First-principles data

At the DFT-r2SCAN level, the 180° DW on (31-40) in wurtzite-type ZnO (IDB* model, kink interval 3½ cells, step mechanism: kink motion, biaxial strain (in the plane perpendicular to the polarization axis): +4%) (remark: not checked against measurements) shows a wall energy of 134.3 mJ/m², a barrier for the whole wall to move one step of 32.5 mJ/m² and a change in polarization across the wall of 135.1 μC/cm². At the LDA on r²SCAN+rVV10 geometries level, the 180° ferroelectric domain wall parallel to (010) in the polar orthorhombic (Pca2_1) phase of ZrO2 (locally Pbca wall with reversed tetragonal pattern and polar layers in register, biaxial strain -3% across the polar axis) (remark: not checked against measurements) shows a wall energy of -75 mJ/m² and a barrier for the whole wall to move one step (with oxygen crossing the cation plane) of 162.3 mJ/m². At the PBEsol on r²SCAN+rVV10 geometries level, the 180° DW on (10-10) in wurtzite-type Al0.917In0.083N (zigzag IDB* wall, 1 random configuration, cell size 216 sites) (remark: not checked against measurements) shows a wall energy of 240 mJ/m² and a mean barrier for the wall to move one step, held flat of 536 mJ/m². According to HSE06 on r²SCAN+rVV10 geometries, the 180° DW on (21-30) in wurtzite-type ZnS (IDB* model, kink interval 2½ cells, step mechanism: kink motion, biaxial strain (in the plane perpendicular to the polarization axis): -2%) (remark: not checked against measurements) has a wall energy of 183.9 mJ/m² and a barrier for the whole wall to move one step of 96.7 mJ/m².